Q: What does r2SCAN give for Hf2Nb2C3 (201) (space group C2/m)?
A: The surface energy is 2.5 J/m2.

Q: What does HSE06 give for CaMg2Sb2 (space group P-3m1)?
A: The computed band gap is 1.3 eV.

Q: What does r2SCAN+U give for Ba2GdCu2CoO7 (space group Pmmm)?
A: The largest atomic moment is 6.89 μB, the magnetisation is 0.00 T and the lead of parallel spins over the best other order is -16 meV per magnetic atom.

Task: estimate the r2SCAN+rVV10 result for the (02-21) surface of LiSnBr3 (space group R3c).
Answer: surface energy 0.2 J/m2

Q: What does r2SCAN give for NaAg2SbO4 (space group P4122)?
A: The shear modulus is 32.3 GPa and the Young's modulus is 85.4 GPa.

Q: What does revTPSS give for DyCuAl3 (space group I4mm)?
A: The energy of formation is -0.4 eV/atom.

Task: estimate the G0W0 with spin-orbit coupling result for ZrSnO4 (space group P2/c).
Answer: computed band gap 5.7 eV

Task: estimate the r2SCAN+rVV10, without spin-orbit coupling, over all directions result for wurtz-stannite Ag2CdGeS4.
Answer: mean electron mass 0.18 m_e

Q: What does r2SCAN give for a dilute Ir solute in V6Fe7 (space group R-3m)?
A: The heat of solution of Ir is -1.12 eV, the heat of solution of Ir at saturation is 0.95 eV and the change of volume by one atom of Ir is 3.2 Å³.

Q: What does r2SCAN give for Ta4GeB (space group P4/nbm)?
A: The bulk modulus is 234 GPa.

Task: estimate the r2SCAN result for the (131) surface of Sc6GeS3 (space group C2/m).
Answer: surface energy 0.8 J/m2

Task: estimate the r2SCAN+rVV10 result for Ta3Ru5B2 (space group P4/mbm).
Answer: density 13.54 g/cm³, energy above competing phases -57 meV/atom, cohesive energy 7.69 eV/atom and states at Fermi level 0.12 per eV per atom

Task: estimate the r2SCAN+rVV10 result for HgCd2Te3 (01-14) (space group P3m1).
Answer: surface energy 0.3 J/m2

Task: estimate the r2SCAN result for Zr4RhGa (space group I422).
Answer: surface energy of the lowest termination of the easiest face 1.72 J/m² and work function of the lowest termination of the easiest face 3.76 eV

Q: What does r2SCAN give for CeCoSb2 (space group P4/nmm)?
A: The density is 7.85 g/cm³, the energy above competing phases is 65 meV/atom, the cohesive energy is 4.14 eV/atom and the states at Fermi level is 1.11 per eV per atom.

Task: estimate the r2SCAN result for SrCuBi (space group P63/mmc) (remark: with spin-orbit coupling).
Answer: energy above competing phases 52 meV/atom

Q: What does RPBE give for CrB-type manganese monoboride (111)?
A: The adsorption energy of H by RPBE is -0.34 eV, the adsorption energy of S by RPBE is -1.45 eV and the adsorption energy of H less that of S by RPBE is 1.11 eV.

Task: estimate the r2SCAN result for Y3InO6 (111) (space group P1) (remark: may be polar).
Answer: surface energy 1.4 J/m2

Q: What does r2SCANh give for IrGa3 (space group P42/n)?
A: The volume is 17 Å³/atom.

Q: What does HSE06 give for Ba4InSbO8 (space group Cmmm)?
A: The computed least direct gap is 4.30 eV.

Q: What does r2SCAN+rVV10 give for Y4ZnTe3 (space group R-3m)?
A: The net moment is 0.0 μB/atom.

Task: estimate the r2SCAN result for Fe4CoAlB2 (space group I4/mcm).
Answer: energy of formation -0.1 eV/atom

Task: estimate the HSE06 result for MgGa2GeN4 (space group Pmn21).
Answer: computed least direct gap 3.64 eV, density 5.27 g/cm³ and energy above competing phases 3 meV/atom

Task: estimate the r2SCAN result for Hf5CuPb3 (space group P63/mcm).
Answer: elongation of the equilibrium shape 1.13, flatness of the equilibrium shape 1, share of the equilibrium shape on its main form of face 51.5 %, mean surface energy of the equilibrium shape 1.35 J/m², formation energy of a 5 nm particle 0.054 eV per atom and sphericity of the equilibrium shape 0.93